DFT results

compound & symmetry & functional & result \\
\hline
SnSrSe2 & R-3m, #166 & DFT (LDA) & harmonic average of the effective mass of holes over crystal directions 0.326 mₑ \\
Ga4Se3S & P3m1, #156 & PBE+D3(BJ) & ΔHf -0.6 eV/atom \\